Si(001)-(2×1) with SB steps having rebonded edges and H passivation away from the reaction site, reaction Ge2H6(g) → Ge2H5* + H* (dissociative adsorption) at two neighbouring rebonded atoms at a step's foot (bare Si and bare Si), periodic surface cell, 4.73 nm² / r²SCAN+rVV10 (remark: the saddle may be that of another motion) / R(Ge-Si) in the transition-state geometry, new bond 3.47 Å / R(H-Si) in the transition-state geometry, new bond 1.70 Å / d(Ge–H) at the TS (bond cleaved) 1.69 Å / lower bound on the imaginary vibrational wavenumber of the transition state 24 cm⁻¹
clean Si(001) 2×1, reaction GeH4(g) → GeH3* + H* (dissociative adsorption; GeH3 goes to the Si atom and H to the As atom) at the two atoms of one dimer (bare Si and bare As), periodic surface cell, 2.36 nm² / r²SCAN+rVV10 / R(Ge-Si) in the transition-state geometry, new bond 3.10 Å / R(H-As) in the transition-state geometry, new bond 1.70 Å / d(Ge–H) at the TS (bond cleaved) 1.94 Å / lower bound on the imaginary vibrational wavenumber of the transition state 462 cm⁻¹
bare Si0.25Ge0.75(001)-2×1 surface, epitaxially strained to silicon (−3.0%), reaction GeH4(g) → GeH3* + H* (dissociative adsorption) at the two atoms of one dimer (bare Si and bare Si), periodic surface cell, 2.36 nm² / r²SCAN+rVV10 (remark: one random arrangement of the alloy; other bonds change too; the saddle covers only part of the step) / R(Ge-Si) in the transition-state geometry, new bond 4.09 Å / R(H-Si) in the transition-state geometry, new bond 1.61 Å / d(Ge–H) at the TS (bond cleaved) 1.93 Å / lower bound on the imaginary vibrational wavenumber of the transition state 683 cm⁻¹
bare Si(001)-2×1 surface with one Sn atom occupying the closest equivalent top-layer position that has no bond to the site, reaction GeH4(g) → GeH3* + H* (dissociative adsorption) at the two atoms of one dimer (bare Si and bare Si), periodic surface cell, 2.36 nm² / r²SCAN+rVV10 / R(Ge-Si) in the transition-state geometry, new bond 2.96 Å / R(H-Si) in the transition-state geometry, new bond 1.60 Å / d(Ge–H) at the TS (bond cleaved) 1.81 Å / lower bound on the imaginary vibrational wavenumber of the transition state 214 cm⁻¹
bare Si(001)-2×1 surface with one P atom occupying the closest equivalent top-layer position that has no bond to the site, reaction GeH4(g) → GeH3* + H* (dissociative adsorption) at the two atoms of one dimer (bare Si and bare Si), periodic surface cell, 2.36 nm² / r²SCAN+rVV10 / R(Ge-Si) in the transition-state geometry, new bond 2.99 Å / R(H-Si) in the transition-state geometry, new bond 1.59 Å / d(Ge–H) at the TS (bond cleaved) 1.82 Å / lower bound on the imaginary vibrational wavenumber of the transition state 231 cm⁻¹